When one Ne atom in amorphous Si4O5N2 is calculated with PBE0-D3(BJ) on r2SCAN+rVV10 geometries (remark: not checked against measurements; a learned potential made the glass; in some cells the top is approximate, as no saddle converged, or the barrier is only a lower bound for its path), the median permeation activation energy EP (5 cells, maximum along the most favorable pathway through the glass, measured from the free gas) is 0.82 eV and the overall diffusion barrier along the optimal minimum-energy path (MEP) through the glass, referenced to the lowest-energy site (5-cell median) is 0.91 eV. When one triplet O2 molecule in Al2SiO5 (amorphous) (bottleneck of one supercell, Al3Si3O6 ring, centered 1.58 Å from the nearest atom of the pristine host, shortest guest–host distance 2.38 Å for O···O) is calculated with r2SCAN+rVV10 (remark: not checked against measurements; a learned potential made the glass; bonds of the glass change; the search can miss sites where the gas takes an electron or reacts), the gas permeation barrier, taken as the maximum insertion energy along the easiest path through the glass with respect to the free gas is 1.78 eV, the Ea for diffusion (highest transition state on the easiest route through the glass vs. the most stable site) is 2.09 eV and the zero-point contribution to the permeation barrier is 0.07 eV.